DFT results

formula  symmetry  case  functional  work function [eV]
BaCu₈P₄  I4/m, No. 87  (3 5 0) facet, top layer Cu₂P₂, then BaCu₄  r2SCAN  4.47
SrRh₆SiAs₃  P-6m2, No. 187  (10-10) facet, top layer a half layer of As, then Rh  r2SCAN  4.09
rock-salt ScS  Fm-3m  (111) surface, ending in half a plane of Sc over S  r2SCAN  3.19
Sc₃Hf₂Si₄  P4₁2₁2, No. 92  (0 0 1) facet, top layer a half layer of Sc, then Sc and Si  r2SCAN  3.57
ScNi5  P6/mmm  (0001) surface, ending in ScNi2 over 3 Ni  r2SCAN  4.70
Hf2Co12P7  P-6  (10-10) surface, ending in Co over P, Co and Co  r2SCAN  4.75
CuGeAsS  R3m, No. 160  (10-11) facet, top layer As, then Ge  r2SCAN  5.58
Y₂Pd₅Si₂  P4/mmm, No. 123  (1 0 1) facet, top layer a half layer of YPd, then Pd  r2SCAN  3.58